formula & symmetry & system & theory & remark & electron effective mass [m_e] & experiment \\
\hline
Al7P2As5 & R3m, No. 160 & - & DFT-r2SCAN & - & 0.32 & - \\
m-ZrO2 & - & - & GLLB-SC & - & 1.59 & - \\
HfZrO4 & P-4m2, No. 115 & - & WC & - & 0.85 & - \\
YLuO3 & P3m1, No. 156 & - & WC & - & 0.79 & - \\
otavite (CdCO3) & R-3c, No. 167 & under biaxial strain of +4.5% in the (0001) plane, other dimensions fixed & MS2 & - & 0.51 & - \\
ZrSi3C4 & P3m1 & - & DFT-PBE & - & 0.65 & - \\
SiO2 & Cc & - & DFT-r2SCAN & - & 0.55 & SiO2 (amorphous): electron mass = 0.5 m_e (film, tunnelling effective mass, thermally grown thin oxide, Fowler-Nordheim tunnelling) \\
Zn2Pb2SSe3 & Pm, No. 6 & - & DFT-PBEsol & doubtful & 0.24 & - \\
Sn2HfS6 & P-3m1 & -2% biaxial strain in the (0001) plane & GLLB-SC & - & 0.52 & - \\
InGa2N3 & R3, No. 146 & -0.8% strain applied along the [0001] axis & DFT-r2SCAN & - & 0.12 & - \\
SnSi2O6 & C2, No. 5 & - & rev-vdW-DF2 & - & 0.55 & - \\
Al2GaYN4 & Pm, No. 6 & - & DFT-r2SCAN & - & 0.27 & - \\
MgPb2S2Se & P3m1, No. 156 & - & revPBE & - & 0.28 & - \\
ZrPtS4 & - & ultrathin sheet & r2SCAN+rVV10 & - & 0.73 & - \\
Zn2MgO3 & P63mc, No. 186 & pressure: 12 GPa & DFT-r2SCAN & - & 0.27 & - \\
PtSn2S5Se & Cm, No. 8 & (100) in-plane biaxial strain of +1% & DFT-PBE & doubtful: the k-points may have missed a band edge, or a crossing of bands & 0.81 & - \\
KScTi2O6 & Pmm2 & - & DFT (LDA) & doubtful & 1.29 & - \\
SnHf2S3Se3 & - & ultrathin sheet, biaxial strain ε∥ = -1.5% & DFT-PBEsol & - & 0.35 & - \\
WMo3S4Se4 & P3m1 & +5.4% shear strain between [11-20] and [1-100] & PBE+D3(BJ) & doubtful: the gap is so narrow that the bands may be inverted & 0.64 & - \\
paraelectric SbSI & Pnma, No. 62 & - & DFT (LDA) & - & 0.29 & - \\
AlPt2Ti2P & R3m, No. 160 & - & DFT-r2SCAN & - & 0.58 & - \\
HfTi3O8 & Immm & +2.25% biaxial strain in the (001) plane, other dimensions held & GLLB-SC & doubtful & 1.43 & - \\
PtPdRb4C4 & C2/m, No. 12 & strained +4.5% in shear between [010] and [100] & DFT-PBE & - & 0.34 & - \\
MgZn2Te3 & Imm2 & +2% biaxial strain in the (001) plane & DFT-r2SCAN & - & 0.14 & - \\